When the neutral H interstitial (Hᵢ) in Mo₂WNbC₂ [P2₁] (cell size N_atoms = 24) is calculated with r2SCAN, the DOS near E_F (about ±0.4 eV) is 0.462 states/eV per atom.
When Li3AgGa2Al3 [P-62m] is calculated with r2SCAN, the volume per atom is 16.0 Å^3/atom.
We ran r2SCAN on a neutral Ge monovacancy (VGe) (site 1 of 14) in SnGe₁₄Si [R3m] (cell size N_atoms = 48) and found that its average outward breathing displacement of the defect's nearest neighbours is -0.323 Å and its largest displacement of a host atom is 0.392 Å.
When the neutral Mo self-interstitial (Moᵢ) in Mo₂TiWSe₈ [Pmm2] (24-atom supercell, referenced to the pure elements) is calculated with HSE06 (remark: doubtful: it includes the strain energy of another functional's geometry), the energy of formation is 2.76 eV.
We ran LDA on a neutral Mg monovacancy (VMg) (site 2 of 4) in SnIn₂Mg₉ [P4/mmm] (cell size N_atoms = 24) and found that its DOS near E_F (about ±0.4 eV) is 0.393 states/eV per atom.
We ran PBEsol on a neutral Ru-on-Mg antisite defect (RuMg) in GaNiRuMg [Pmmm] (cell size N_atoms = 32) and found that its DOS near E_F (about ±0.4 eV) is 0.526 states/eV per atom, its spin polarization P close to the Fermi level is -3.37 %, its net magnetic moment of the simulation cell (spin only) is 1.708 Bohr magnetons and its max. atomic spin moment m_s is 1.003 Bohr magnetons.
When Ca₂PbBaTe₄ [P4/mmm] is calculated with HSE06, the volume per atom is 36.2 Å^3/atom.
When Hf substituting for Nb (HfNb) (4-fold site) in Nb₅Ba₂O₉ [P4/mmm] (x_Hf = 10%) is calculated with r2SCAN+SOC, the DOS near E_F (about ±0.4 eV) is 0.210 states/eV per atom.
We ran HISS on Rh2O3(II)-type gallium oxide(1 0 0) surface (14.7 Å thick) and found that its calculated min. direct gap is 5.140 eV. When bulk Ga2O3 (β, C2/m) is measured, the smallest direct gap is 4.9 eV (ARPES).
We ran HSE03 on a neutral Ge monovacancy (VGe) (10-fold site) in Ti₅Ge₃ [Fmmm] (cell size N_atoms = 32) and found that its DOS near E_F (about ±0.4 eV) is 0.868 states/eV per atom.
We ran rVV10 on NiV2F12 [P-1] and found that its max. atomic spin moment m_s is 1.681 Bohr magnetons.
When Sc3Ti3FeBi2 [P-62m] is calculated with PET-OMat-S (machine-learned potential), the E_f is -0.36 eV atom⁻¹.
We ran PBEsol on a neutral Y vacancy (14-fold site) in Y6RhIn2 [P-62m] (27-atom cell) and found that its DOS near E_F (about ±0.4 eV) is 1.177 states/eV per atom.
We ran PBEsol on rhombohedral barium bismuthate [R3̄] (remark: doubtful: the average over energy may be far from the value at the Fermi level itself, and can even change the other way) and found that its DOS near E_F (about ±0.4 eV) is 0.078 states/eV per atom.
We ran HSE06+D3 on a 2D form of ZrGeSSe₃ [Cmc2₁] (1 monolayer) and found that its average nearest-neighbor distance ⟨d_NN⟩ is 2.396 Å, its thickness d from the bottommost to the topmost atom is 7.015 Å, its lattice parameter along the a axis is 3.680 Å and its b lattice parameter is 10.37 Å.
We ran SOGGA11 on a neutral Co interstitial in La2CoCuC [P4/mmm] (30-atom cell) and found that its DOS near E_F (about ±0.4 eV) is 0.605 states/eV per atom.
We ran PBEsol on Sb substituting for Sn (SbSn) in SnTi₂ [P6₃/mmc] (x_Sb = 12.5%) and found that its DOS near E_F (about ±0.4 eV) is 0.951 states/eV per atom.
When CoZrHfSi₂(1 0 0) surface [I4̄m2] (5.7 Å thick) is calculated with r2SCAN, the total magnetic moment per atom is 0.07 Bohr magnetons per atom.
We ran PET-OMat-S (machine-learned potential) on a neutral Ca-on-Sr antisite in SrCaSi [P31m] (27-atom cell, from the pure elements) and found that its energy of formation is 0.03 eV.
We ran SevenNet-l3i5 (machine-learned potential) on Cl substituting for Te (site 2 of 3) in HgZn5Se3Te3 [Cm] (1 in 9) and found that its energy of substitution is -0.54 eV.
We ran OFR2 on Sn substituting for In in Pd2InO4 [C2/c] (1 in 4) and found that its DOS near E_F (about ±0.4 eV) is 0.202 states/eV per atom.
We ran r2SCAN+D4 on a neutral Te monovacancy (VTe) (site 3 of 5) in Cd₃Mg₃STe₅ [P3m1] (48-atom supercell, referenced to the pure elements) and found that its energy of formation is 3.69 eV.
When P substituting for N (PN) (site 1 of 4) in Hf₃N₂O₃ [Cm] (1/8 substitution) is calculated with PET-OMat-S+D3(BJ) (machine-learned potential), the energy of substitution is 4.05 eV.
When a film, in (001) orientation, of sodium antimony disulfide (NaSbS₂) (≈11 Å thick, Na → Li substitution at the outermost Na sites) is calculated with PBEsol, the ionization potential is 5.00 eV.
When In₂Al₂Cu₂Ag [Amm2] is calculated with HSE12s, the DOS near E_F (about ±0.4 eV) is 0.311 states/eV per atom.
We ran MACE-MPA-0 (machine-learned potential) on K₄Na₂PBi [Amm2] and found that its volume per atom is 35.5 Å^3/atom.
We ran r2SCAN on MnN₂Cl₂ [C2/m] (remark: not the ground state) and found that its max. atomic spin moment m_s is 4.574 Bohr magnetons.
We ran r2SCAN+rVV10 on the (10-10) surface of Ti2Co3Ga [P-3m1] (3.5 Å film) (remark: doubtful) and found that its total magnetic moment per atom is 0.29 Bohr magnetons per atom.
We ran AM05 on GaBN₂(112̄0) surface [P3m1] (4.3 Å thick) (remark: doubtful: it includes the strain energy of another functional's geometry) and found that its surface energy σ is 1.22 J/m².
When Ti substituting for Sc (TiSc) (next to 4 Pt and 4 Rh) in PtRh₂Sc₃ [P4/mmm] (x_Ti = 3.7%) is calculated with r2SCAN, the average distance from the dopant site to its 8 nearest neighbors is 2.718 Å and the change in average atomic volume is -0.406 %.
When double perovskite DyBa₂SbO₆ is calculated with r2SCAN, the total magnetic moment per atom is 0.50 Bohr magnetons per atom.
We ran PET-MAD-S 1.6 (machine-learned potential) on AlTi₅ [Cmmm] and found that its E_f is -0.17 eV atom⁻¹.